Calculated properties

We ran r²SCAN on Ni3Zn3Ge2 (Pmm2) (+3.38% shear strain between [001] and [010]) and found that its density of states within about 0.2 eV of the Fermi level is 0.372 states/eV per atom, its energy relative to the unstrained cell is 2.129 meV/atom and its shear stress is 1.583 GPa. We ran SCAN on PbSrZr2O6 (P4/mmm) and found that its computed band gap is 3.39 eV.